First-principles data

Calculations on Sc<sub>2</sub>AlN<sub>3</sub> [Pmmm] with LDA (remark: doubtful: the gap is so narrow that the bands may be inverted) yield a hole effective mass m<sub>h</sub>* harmonically averaged over directions of 0.271 mₑ. Calculations on MgCd<sub>3</sub>S<sub>2</sub>Te<sub>2</sub> [P3m1] with SCAN yield a hole effective mass m<sub>h</sub>* harmonically averaged over directions of 0.308 mₑ. With HSE06, we obtain for Ag<sub>2</sub>GaBSe<sub>3</sub>S [P1] (remark: doubtful) a hole effective mass m<sub>h</sub>* harmonically averaged over directions of 0.714 mₑ. With PBEsol, we obtain for LiCd2InTeSe3 [Cm] a hole effective mass m<sub>h</sub>* harmonically averaged over directions of 0.276 mₑ, a shear modulus (VRH average) of 13.72 GPa, a polycrystalline Young's modulus (Hill) of 36.77 GPa, a maximum zone-centre vibrational frequency of the computational cell of 337.7 cm-1, an energy relative to the composition-weighted average of LiCd<sub>2</sub>InTe<sub>4</sub> and LiCd<sub>2</sub>InSe<sub>4</sub> in their I-42m forms of 5.882 meV/atom and a Poisson's ratio (Hill) of 0.340. Calculations on Ag<sub>2</sub>SnSeTe<sub>2</sub> [Cmc2<sub>1</sub>] with HSE06 (remark: doubtful) yield a hole effective mass m<sub>h</sub>* harmonically averaged over directions of 0.579 mₑ. With r2SCAN, we obtain for Fr<sub>2</sub>RbBiH<sub>2</sub>F<sub>4</sub> [I4/mmm] a hole effective mass m<sub>h</sub>* harmonically averaged over directions of 0.836 mₑ and a maximum zone-centre vibrational frequency of the computational cell of 1272 cm-1. With r²SCAN+D4, we obtain for AgHI<sub>2</sub> [I4/mcm] (remark: doubtful) a hole effective mass m<sub>h</sub>* harmonically averaged over directions of 1.189 mₑ. With r2SCAN, we obtain for InGa4P3As2 [Imm2] a hole effective mass m<sub>h</sub>* harmonically averaged over directions of 0.185 mₑ. Calculations on Li6TePo2 [Immm] with TASK yield a hole effective mass m<sub>h</sub>* harmonically averaged over directions of 0.523 mₑ. Calculations on CdZn<sub>3</sub>S<sub>2</sub>Se<sub>2</sub> [Pm] with MGGAC yield a hole effective mass m<sub>h</sub>* harmonically averaged over directions of 0.458 mₑ. With r²SCAN+SOC, we obtain for GaAl<sub>3</sub>P<sub>3</sub>Sb [Amm2] a hole effective mass m<sub>h</sub>* harmonically averaged over directions of 0.211 mₑ. With PBEsol, we obtain for KAg<sub>2</sub>InCl<sub>6</sub> [R-3] (remark: doubtful) a hole effective mass m<sub>h</sub>* harmonically averaged over directions of 3.849 mₑ. With PBEsol, we obtain for Cd<sub>4</sub>MgSeTe<sub>4</sub> [I-4m2] a hole effective mass m<sub>h</sub>* harmonically averaged over directions of 0.203 mₑ, a shear modulus (VRH average) of 13.66 GPa, a polycrystalline Young's modulus (Hill) of 36.97 GPa, a C<sub>11</sub> of 65.00 GPa and a C<sub>12</sub> of 25.41 GPa. With HLE17, we obtain for KGaSnSeS<sub>3</sub> [P1] (remark: doubtful) a hole effective mass m<sub>h</sub>* harmonically averaged over directions of 1.726 mₑ. Calculations on SrCaS<sub>6</sub> [P-4] with r²SCAN+D3(BJ) yield a hole effective mass m<sub>h</sub>* harmonically averaged over directions of 1.301 mₑ, a maximum zone-centre vibrational frequency of the computational cell of 468.5 cm-1 and an energy relative to the composition-weighted average of SrS<sub>3</sub> and CaS<sub>3</sub> in their P-421m forms of 1.714 meV/atom. With PBEsol, we obtain for ScSbO3 [R3m] a hole effective mass m<sub>h</sub>* harmonically averaged over directions of 1.667 mₑ, a shear modulus (VRH average) of 34.28 GPa, a polycrystalline Young's modulus (Hill) of 90.84 GPa, a C<sub>11</sub> of 178.8 GPa and a C<sub>12</sub> of 94.02 GPa. With PBEsol, we obtain for GdInO<sub>3</sub> [R-3c] (remark: doubtful) a hole effective mass m<sub>h</sub>* harmonically averaged over directions of 1.365 mₑ. Calculations on YAlCO [P6<sub>3</sub>mc] with vdW-DF2 yield a hole effective mass m<sub>h</sub>* harmonically averaged over directions of 0.634 mₑ. With PBEsol, we obtain for Fr<sub>2</sub>Li<sub>2</sub>Hg<sub>2</sub>TeSe<sub>3</sub> [C2] a hole effective mass m<sub>h</sub>* harmonically averaged over directions of 0.342 mₑ, a shear modulus (VRH average) of 13.52 GPa, a polycrystalline Young's modulus (Hill) of 34.04 GPa, a maximum zone-centre vibrational frequency of the computational cell of 295.4 cm-1, an energy relative to the composition-weighted average of FrLiHgSe<sub>2</sub> and FrLiHgTe<sub>2</sub> in their I-4m2 forms of 6.406 meV/atom and a Poisson's ratio (Hill) of 0.260. With r²SCAN+D3(BJ), we obtain for Sr2MgB2S6 [C2/m] a hole effective mass m<sub>h</sub>* harmonically averaged over directions of 0.680 mₑ. With r2SCAN, we obtain for In<sub>2</sub>Ga<sub>2</sub>AlP<sub>5</sub> [Imm2] a hole effective mass m<sub>h</sub>* harmonically averaged over directions of 0.252 mₑ. Calculations on MgCdZn5O7 [R3m] with r²SCAN+D3(BJ) yield a hole effective mass m<sub>h</sub>* harmonically averaged over directions of 0.810 mₑ. With PBEsol, we obtain for Na<sub>4</sub>Pt<sub>2</sub>S<sub>2</sub>TeSe [Cm] a hole effective mass m<sub>h</sub>* harmonically averaged over directions of 0.875 mₑ. With r2SCAN, we obtain for LiSrAs [P4/nmm] (remark: doubtful) a hole effective mass m<sub>h</sub>* harmonically averaged over directions of 0.343 mₑ.